Simulation summary

Al at a Σ = 5 (001) twist boundary in fcc Ir (solute concentration at the boundary of 1 atom/0.74 nm²) was studied in DFT (r2SCAN) (remark: this method missed its lab check), where its segregation energy from a substitutional site in bulk Ir (negative if bound) (most stable site) equals -0.20 eV.